Calculated properties

[r²SCAN + Landauer transport] the bcc W(110) / 2 atomic planes of bcc Ta(110) / bcc W(110) junction, listed from the bottom up, strained by up to 2.7%, close-packed rows parallel (remark: this method missed its lab check on sharp joins of pure metals; an idealized interface): area-normalized resistance = 1.09 fΩ m², mean electron reflection probability = 46.6 %, specific Landauer conductance (per unit area) = 0.4261 ×10¹⁵ S/m²
[r²SCAN + Landauer transport] C49 ZrSi2(001) / 4 atomic planes of hcp Ru(0001) / C49 ZrSi2(001) junction, listed from the bottom up, matched at 4:17:4 surface cells, strained by up to 2.5%, each crystal's close-packed rows turned from the last one's by 10° then 10° (remark: this method missed its lab check on sharp joins of pure metals; an idealized interface; may not be converged): area-normalized resistance = 5.50 fΩ m², mean electron reflection probability = 66.9 %, specific Landauer conductance (per unit area) = 0.1217 ×10¹⁵ S/m²
[r²SCAN + Landauer transport] the fcc Rh(111) / Mo-terminated A15 Mo3Si(001) junction, listed from the bottom up, matched at 15:4 surface cells, strained by up to 1.4%, each crystal's close-packed rows turned from the last one's by 14° (remark: this method missed its lab check on sharp joins of pure metals; an idealized interface; may not be converged; it has moments that may be an artifact): area-normalized resistance = 1.34 fΩ m², 1 − T̄ for electrons incident from the lower Rh (T̄ = mean transmission probability) = 79.3 %, R̄ for electrons incident from the upper Mo3Si = 43.1 %, specific Landauer conductance (per unit area) = 0.4577 ×10¹⁵ S/m²
[r²SCAN + Landauer transport] Σ41 (443)[1-10] symmetric tilt grain boundary in fcc Al (remark: this method missed its lab check): area-normalized resistance = 0.331 fΩ m², mean electron reflection probability = 31.5 %, specific Landauer conductance (per unit area) = 0.9536 ×10¹⁵ S/m²
[LAK + Landauer transport] [1-10] Σ3 asymmetric tilt GB of face-centered cubic Rh, boundary plane (441)/(225) (remark: the same calculation in r2SCAN missed its lab check): area-normalized resistance = 0.199 fΩ m², average reflection probability R for electrons incident from the (441) grain = 31.3 %, average reflection probability R for electrons incident from the (225) grain = 32.4 %, specific Landauer conductance (per unit area) = 1.596 ×10¹⁵ S/m²
[LAK + Landauer transport] MnP-type NiSi(010) / 4 atomic planes of rock-salt TiN(001) / MnP-type NiSi(010) junction, listed from the bottom up, matched at 5:16:5 surface cells, strained by up to 3%, each crystal's close-packed rows turned from the last one's by 3° then 3° (remark: the same calculation in r2SCAN missed its lab check on sharp joins of pure metals; an idealized interface; a lower structure may exist): area-normalized resistance = 4.03 fΩ m², mean electron reflection probability = 69.4 %, specific Landauer conductance (per unit area) = 0.1720 ×10¹⁵ S/m²
[r²SCAN + Landauer transport] Σ3(55-4)/(-1-18)[1-10] asymmetric tilt GB in bcc Nb (remark: this method missed its lab check; may not be converged): area-normalized resistance = 0.475 fΩ m², average reflection probability R for electrons incident from the (55-4) grain = 46.8 %, average reflection probability R for electrons incident from the (-1-18) grain = 48.1 %, specific Landauer conductance (per unit area) = 0.9995 ×10¹⁵ S/m²
[LAK + Landauer transport] (0001)/(111)-oriented Ru(hcp)/Rh(fcc) interface, listed from the bottom up, strained by up to 0.3%, close-packed rows parallel (remark: the same calculation in r2SCAN missed its lab check; an idealized interface): area-normalized resistance = 0.353 fΩ m², 1 − T̄ for electrons incident from the lower Ru (T̄ = mean transmission probability) = 32.4 %, electron reflection coefficient R (mean), top Rh side incidence = 48.4 %, specific Landauer conductance (per unit area) = 1.145 ×10¹⁵ S/m²
[PBEsol + Landauer transport] bcc Mo(110) / 4 atomic planes of W2N (fcc metal with ordered N in half of its octahedral holes)(001) / bcc Mo(110) junction, listed from the bottom up, matched at 8:3:8 surface cells, strained by up to 2.6%, each crystal's close-packed rows turned from the last one's by 8° then 8° (remark: the same calculation in r2SCAN missed its lab check on sharp joins of pure metals; an idealized interface; a layer is distorted or partly rebuilt; a lower structure may exist): area-normalized resistance = 2.19 fΩ m², mean electron reflection probability = 72.5 %, specific Landauer conductance (per unit area) = 0.3313 ×10¹⁵ S/m²
[LAK + Landauer transport] Σ29 (423)[11-2] symmetric tilt grain boundary in fcc Ir (remark: the same calculation in r2SCAN missed its lab check): area-normalized resistance = 0.575 fΩ m², mean electron reflection probability = 52.6 %, specific Landauer conductance (per unit area) = 0.9143 ×10¹⁵ S/m²
[PBEsol + Landauer transport] CsCl-type RuAl(110) / N-terminated rock-salt TiN(111) (11 atomic planes) / CsCl-type RuAl(110) junction, listed from the bottom up, matched at 6:10:6 surface cells, strained by up to 1.6%, each crystal's close-packed rows turned from the last one's by 19° then 19° (remark: the same calculation in r2SCAN missed its lab check on sharp joins of pure metals; an idealized interface): area-normalized resistance = 2.31 fΩ m², mean electron reflection probability = 76.0 %, specific Landauer conductance (per unit area) = 0.3282 ×10¹⁵ S/m²
[LAK + Landauer transport] the C11b MoSi2(110) / 7 atomic planes of N-terminated rock-salt TiN(111) / C11b MoSi2(110) junction, listed from the bottom up, matched at 3:7:3 surface cells, strained by up to 0.8%, each crystal's close-packed rows turned from the last one's by 19° then 19° (remark: the same calculation in r2SCAN missed its lab check on sharp joins of pure metals; an idealized interface; sensitive to the cell, as the crystal has few channels): area-normalized resistance = 16.7 fΩ m², mean electron reflection probability = 63.7 %, specific Landauer conductance (per unit area) = 0.03818 ×10¹⁵ S/m²
[LAK + Landauer transport] bcc Mo(110) / Os2Al3-type Os2Al3(110) junction, listed from the bottom up, matched at 13:3 surface cells, strained by up to 1.9%, each crystal's close-packed rows turned from the last one's by 2° (remark: the same calculation in r2SCAN missed its lab check on sharp joins of pure metals; an idealized interface): area-normalized resistance = 2.95 fΩ m², 1 − T̄ for electrons incident from the lower Mo (T̄ = mean transmission probability) = 78.9 %, R̄ for electrons incident from the upper Os2Al3 = 57.2 %, specific Landauer conductance (per unit area) = 0.2305 ×10¹⁵ S/m²
[PBEsol + Landauer transport] asymmetric 46.4° grain boundary (12 -11 5)/(16 -3 -5) (Σ29) in bcc Mo (remark: the same calculation in r2SCAN missed its lab check): area-normalized resistance = 0.923 fΩ m², average reflection probability R for electrons incident from the (12 -11 5) grain = 52.9 %, average reflection probability R for electrons incident from the (16 -3 -5) grain = 54.0 %, specific Landauer conductance (per unit area) = 0.5797 ×10¹⁵ S/m²
[PBEsol + Landauer transport] hcp Ru(0001) / 4 atomic planes of CsCl-type RuAl(110) / hcp Ru(0001) junction, listed from the bottom up, matched at 15:8:15 surface cells, strained by up to 2.6%, close-packed rows parallel (remark: the same calculation in r2SCAN missed its lab check on sharp joins of pure metals; an idealized interface): area-normalized resistance = 2.05 fΩ m², mean electron reflection probability = 77.2 %, specific Landauer conductance (per unit area) = 0.3773 ×10¹⁵ S/m²
[PBEsol + Landauer transport] (32-51) twin boundary in WC-type WC (remark: the same calculation in r2SCAN missed its lab check on pure metals' clean boundaries; a lower structure may exist): area-normalized resistance = 9.53 fΩ m², mean electron reflection probability = 74.3 %, specific Landauer conductance (per unit area) = 0.07794 ×10¹⁵ S/m²
[PBEsol + Landauer transport] Σ11 (110) twist grain boundary in bcc Ta (remark: the same calculation in r2SCAN missed its lab check): area-normalized resistance = 0.568 fΩ m², mean electron reflection probability = 50.0 %, specific Landauer conductance (per unit area) = 0.8793 ×10¹⁵ S/m²
[r²SCAN + Landauer transport] (20-21)[1-210] symmetrical tilt boundary in hexagonal close-packed ruthenium (remark: this method missed its lab check; may not be converged): area-normalized resistance = 0.468 fΩ m², mean electron reflection probability = 41.3 %, specific Landauer conductance (per unit area) = 0.8819 ×10¹⁵ S/m²
[r²SCAN + Landauer transport] (110) BCC V/(111) FCC Rh stack, listed from the bottom up, strained by up to 2.5%, close-packed rows parallel (remark: this method missed its lab check; an idealized interface; may not be converged; its magnetic state is unsure): area-normalized resistance = 1.37 fΩ m², 1 − T̄ for electrons incident from the lower V (T̄ = mean transmission probability) = 64.5 %, electron reflection coefficient R (mean), top Rh side incidence = 76.7 %, specific Landauer conductance (per unit area) = 0.5151 ×10¹⁵ S/m²
[LAK + Landauer transport] interface of fcc Cu(111) with overlying CsCl-type ScAl(110), listed from the bottom up, matched at 20:7 surface cells, strained by up to 0.9%, each crystal's close-packed rows turned from the last one's by 6° (remark: the same calculation in r2SCAN missed its lab check on sharp joins of pure metals; an idealized interface): area-normalized resistance = 2.89 fΩ m², 1 − T̄ for electrons incident from the lower Cu (T̄ = mean transmission probability) = 80.7 %, R̄ for electrons incident from the upper ScAl = 43.4 %, specific Landauer conductance (per unit area) = 0.2148 ×10¹⁵ S/m²
[PBEsol + Landauer transport] C11b MoSi2(110) / about 10 Å of melt-quenched TaN / C11b MoSi2(110) junction, the lowest in energy of 3 small samples, listed from the bottom up, close-packed rows parallel (remark: the same calculation in r2SCAN missed its lab check on sharp joins of pure metals; a learned potential made the glass; sensitive to the cell, as the crystal has few channels): area-normalized resistance = 15.5 fΩ m², mean electron reflection probability = 65.3 %, specific Landauer conductance (per unit area) = 0.04225 ×10¹⁵ S/m²
[r²SCAN + Landauer transport] the Rh2Si-terminated MnP-type RhSi(101) / 2.6 O atoms per nm² / Rh2Si-terminated MnP-type RhSi(101) junction, listed from the bottom up, close-packed rows parallel, the two leads aligned (remark: this method missed its lab check on sharp joins of pure metals; an idealized interface; may not be converged; sensitive to the cell, as the crystal has few channels; a lower structure may exist): area-normalized resistance = 12.2 fΩ m², mean electron reflection probability = 68.8 %, specific Landauer conductance (per unit area) = 0.05662 ×10¹⁵ S/m²
[LAK + Landauer transport] TiSi2 (C54) (113) twin boundary, with a the shortest axis and c the longest (remark: the same calculation in r2SCAN missed its lab check on pure metals' clean boundaries): area-normalized resistance = 1.66 fΩ m², mean electron reflection probability = 50.0 %, specific Landauer conductance (per unit area) = 0.3021 ×10¹⁵ S/m²
[r²SCAN + Landauer transport] the fcc Cu(111) / 11 atomic planes of N-terminated rock-salt TiN(111) / fcc Cu(111) junction, listed from the bottom up, matched at 13:9:13 surface cells, strained by up to 1%, each crystal's close-packed rows turned from the last one's by 14° then 14°, the two leads aligned (remark: this method missed its lab check on sharp joins of pure metals; an idealized interface): area-normalized resistance = 2.75 fΩ m², mean electron reflection probability = 75.4 %, specific Landauer conductance (per unit area) = 0.2744 ×10¹⁵ S/m²